substrate-free HfO$_2$ film 5 cation layers thick, cut parallel to the (100) plane of the cubic Fm-3m crystal, bare slab, symmetry preserved
functional: one-shot HSE06 on r2SCAN+rVV10 orbitals and geometries
remark: not checked against measurements; keeps its phase only while its symmetry is held; the k-mesh can miss a band edge
two-surface average ionization energy (IE): 8.32 eV
average electron affinity (EA) of the top and bottom surfaces: 3.27 eV
computed band gap (counting any surface states): 5.05 eV

isolated slab with 6 metal-atom layers built from bulk ferroelectric Pca21 Hf$_{0.5}$Zr$_{0.5}$O$_2$ in the (001) orientation, polar axis c, Hf and Zr in alternate planes, at +3% biaxial strain, with 1 × (OH⁻ added on the positive face and H⁺ added on the negative face) per 28 Å² cell
functional: r2SCAN+rVV10
remark: not checked against measurements; sensitive to the arrangement of H; the k-mesh can miss a band edge
IP of the P+ surface: 6.85 eV
ionization potential of the negatively polarized surface: 6.15 eV
electron affinity of the positive polar surface: 2.89 eV
E$_{vac}$ − E$_{CBM}$ at the negative polar face: 2.18 eV
computed band gap (counting any surface states): 3.97 eV